First-principles data

When ordered Sn0.5Ge0.5 (P6_3mc) is calculated with HSE06 hybrid DFT, the density of states within about 0.2 eV of the Fermi energy is 0.010 states/eV per atom.
When the ordered Hf0.8Ti0.2C(100) surface (I4/m) (d_slab = 14.4 Å) is calculated with rev-vdW-DF2 (remark: doubtful), the density of states within about 0.2 eV of the Fermi energy is 0.138 states/eV per atom.
We ran HSE06 hybrid DFT on the Mn2Co3Al(010) surface (Cmmm) (d_slab = 17.8 Å) and found that its density of states within about 0.2 eV of the Fermi energy is 0.348 states/eV per atom, its spin polarization near EF is -4.68 % and its highest spin moment of any atom is 3.902 μ_B.
When the TiPo(10-10) surface (P6_3/mmc) (d_slab = 12.9 Å) is calculated with DFT (PBEsol), the density of states within about 0.2 eV of the Fermi energy is 0.948 states/eV per atom.
When the Au2Zn2In(100) surface (P4/mbm) (d_slab = 7.8 Å) is calculated with r2SCAN+SOC, the density of states within about 0.2 eV of the Fermi energy is 0.323 states/eV per atom.
When the PdHg(001) surface (P2_13) (d_slab = 13.0 Å) is calculated with v2-sregTM, the density of states within about 0.2 eV of the Fermi energy is 0.305 states/eV per atom.
When the Mn3Si(100) surface (Pmmn) (d_slab = 6.1 Å) is calculated with DFT (PBEsol) (remark: doubtful), the density of states within about 0.2 eV of the Fermi energy is 1.004 states/eV per atom, the spin polarization near EF is -19.72 % and the highest spin moment of any atom is 2.398 μ_B.
We ran HSE06 hybrid DFT on ScW (P4/nmm) and found that its density of states within about 0.2 eV of the Fermi energy is 0.586 states/eV per atom and its average band velocity magnitude at EF is 3.874 10⁵ m/s.
We ran r2SCAN meta-GGA on the ScAg4(110) surface (I4/m) (d_slab = 9.2 Å) and found that its density of states within about 0.2 eV of the Fermi energy is 0.554 states/eV per atom.
We ran r2SCAN+SOC on the TiNb(110) surface (P4/mmm) (d_slab = 9.7 Å) and found that its density of states within about 0.2 eV of the Fermi energy is 1.502 states/eV per atom.
We ran r2SCAN meta-GGA on the Ni6ZnGa8(10-11) surface (R-3) (d_slab = 11.1 Å) and found that its density of states within about 0.2 eV of the Fermi energy is 0.411 states/eV per atom.
We ran HSE06 hybrid DFT on the Hf2Se(0001) surface (P6_3/mmc) (d_slab = 12.2 Å) and found that its density of states within about 0.2 eV of the Fermi energy is 1.034 states/eV per atom.
We ran SOGGA on the NbW2Mo(110) surface (Fm-3m) (d_slab = 6.7 Å) and found that its density of states within about 0.2 eV of the Fermi energy is 1.108 states/eV per atom.
We ran r2SCAN meta-GGA on the CoPt4Zn(110) surface (P4/mmm) (d_slab = 7.7 Å) and found that its density of states within about 0.2 eV of the Fermi energy is 0.709 states/eV per atom, its spin polarization near EF is -23.80 % and its highest spin moment of any atom is 2.282 μ_B.
We ran HSE06 hybrid DFT on the (110) surface of Co4AgAl5 (P4/mmm) (4.0 Å film) and found that its density of states within about 0.2 eV of the Fermi energy is 0.385 states/eV per atom.
When the (110) surface of LiTiFePt (F-43m) (4.2 Å film) is calculated with DFT-LDA (remark: doubtful), the density of states within about 0.2 eV of the Fermi energy is 1.097 states/eV per atom, the spin polarization near EF is -58.39 % and the highest spin moment of any atom is 1.984 μ_B.
We ran r2SCAN meta-GGA on the (101) surface of V3Mo2Rh (P4/mmm) (5.7 Å film) and found that its density of states within about 0.2 eV of the Fermi energy is 1.184 states/eV per atom.
When Ag9Cu (P4/m) is calculated with HSE06 hybrid DFT, the density of states within about 0.2 eV of the Fermi energy is 0.236 states/eV per atom.
We ran HISS on the (110) surface of Zr2InAl (P4/mmm) (4.3 Å film) and found that its density of states within about 0.2 eV of the Fermi energy is 1.303 states/eV per atom.
We ran HSE03 on a slab model of the (0001) surface of Cr3N2 (~7 Å thick) and found that its density of states within about 0.2 eV of the Fermi energy is 0.656 states/eV per atom.
When the Ta2Ni3(100) surface (P4/nmm) (d_slab = 9.4 Å) is calculated with r2SCAN meta-GGA, the density of states within about 0.2 eV of the Fermi energy is 0.780 states/eV per atom.
When the Au3In2Sn(010) surface (P2_1/m) (d_slab = 5.8 Å) is calculated with r2SCAN meta-GGA, the density of states within about 0.2 eV of the Fermi energy is 0.350 states/eV per atom.
We ran r2SCAN meta-GGA on SrLa2Sn2 (P4/mbm) and found that its density of states within about 0.2 eV of the Fermi energy is 0.515 states/eV per atom.
We ran HSE06 hybrid DFT on InSn3Se4 (P4/mmm) and found that its density of states within about 0.2 eV of the Fermi energy is 0.154 states/eV per atom.
When the La2Sb(001) surface (Pnma) (d_slab = 10.5 Å) is calculated with HSE06 hybrid DFT, the density of states within about 0.2 eV of the Fermi energy is 0.872 states/eV per atom.
We ran r2SCAN+SOC on the Ba6Au2Al(100) surface (Fmmm) (d_slab = 5.7 Å) and found that its density of states within about 0.2 eV of the Fermi energy is 1.057 states/eV per atom.
When the (311) surface of RhIn2 (Fm-3m) (11.4 Å film) is calculated with HSE06 hybrid DFT (remark: doubtful), the density of states within about 0.2 eV of the Fermi energy is 0.437 states/eV per atom.
We ran rMS-RPBEl on the ScTiCo2(110) surface (P4/mmm) (d_slab = 6.3 Å) (remark: doubtful) and found that its density of states within about 0.2 eV of the Fermi energy is 0.852 states/eV per atom, its spin polarization near EF is -22.48 % and its highest spin moment of any atom is 1.146 μ_B.
When the TiMo11(010) surface (Cmmm) (d_slab = 13.2 Å) is calculated with r2SCAN meta-GGA, the density of states within about 0.2 eV of the Fermi energy is 0.642 states/eV per atom.
When the (100) surface of Ta4MoC4 (I4/m) (13.8 Å film) is calculated with BEEF-vdW, the density of states within about 0.2 eV of the Fermi energy is 0.380 states/eV per atom.
When the NbV2C(010) surface (Cmcm) (d_slab = 4.4 Å) is calculated with DFT (PBEsol), the density of states within about 0.2 eV of the Fermi energy is 1.316 states/eV per atom.
We ran r2SCAN meta-GGA on a (110) film of RuPtNi2Al2 (about 8 Å thick, with Ag for the outermost Al) and found that its density of states within about 0.2 eV of the Fermi energy is 0.781 states/eV per atom, its spin polarization near EF is -2.01 % and its highest spin moment of any atom is 1.654 μ_B.